According to rev-vdW-DF2, SiCl4 adsorbed on bare RuAl(110) (coverage 1.00 per nm², intact) (remark: at best metastable, as a reacted form is lower in r2SCAN+rVV10) has a min. d(Cl–Ru), adsorbate Cl to surface Ru of 2.62 Å.